ZnSrBaAs2 (100) (Cmc2_1), top layer ZnSrBaAs2, then ZnSrBaAs2 by r²SCAN+rVV10 -> directionally averaged tensile surface stress -0.1 N/m